DFT results

[r2SCAN+rVV10] calcium lutetium telluride CaLu2Te4 [P2/m]: ΔH_f = -1.65 eV per atom
[r²SCAN] Cs2Na3(CN2)2(N3) [Fmmm]: total magnetic moment per atom = 0.00 μB/atom
[HSE] LaSbO2I2 [Cm]: theoretical bandgap energy = 3.25 eV
[r2SCAN+rVV10] Tl2GeCl4 [Aea2]: density = 5.02 g/cm³, E_hull (compound itself excluded from the hull) = 33 meV/atom, E_coh = 3.10 eV per atom
[rev-vdW-DF2] skippenite (Bi2TeSe2) [R-3m]: ΔH_f = -0.30 eV per atom [expt.: formation enthalpy -128 kJ/mol]
[Boltzmann equation in PET-MAD, on a structure that the potential relaxed and DFT didn't] KCaBi intermetallic [P4/nmm], temperature: 300: average phonon thermal conductivity at room temperature from Boltzmann transport with an ML potential = 1.47 W m⁻¹ K⁻¹, phonon thermal conductivity in the direction of highest conductivity at room temperature from Boltzmann transport calculations with an ML potential = 1.78 W m⁻¹ K⁻¹, lattice thermal conductivity along the least conductive direction at room temperature (BTE, machine-learned potential) = 0.86 W m⁻¹ K⁻¹, highest-to-lowest directional ratio of lattice thermal conductivity κ_l at room temperature obtained by solving the BTE with a machine learning potential (MLP) = 2.07, mean lattice contribution to the thermal conductivity at room temperature with all elements monoisotopic (Boltzmann equation, machine-learnt potential) = 1.49 W m⁻¹ K⁻¹, MLIP-predicted mean relative line width of the phonon modes at room temperature from the Peierls-Boltzmann equation = 3.0 %
[r²SCAN] Ge2ICl3 [Cm]: total magnetic moment per atom = 0.00 μB/atom
[r2SCAN+U] NaFeO2 [Fd-3m]: conduction-band effective mass = 2.44 m₀
[r²SCAN] AgMoO2(AsO4) [Pna21]: ΔH_f = -1.47 eV per atom
[r2SCAN, averaged at 300 K] SnS [Ama2]: direction-averaged hole mass = 0.14 m₀ [expt.: SnS (orthorhombic, Pnma): hole mass 0.95 m_e (density-of-states)]
[HSE] Cr2SeS2 [C2/c]: theoretical min. direct gap = 1.18 eV
[HSE] alpha-bismuth telluride: theoretical min. direct gap = 0.86 eV [expt.: smallest direct gap 0.18 eV]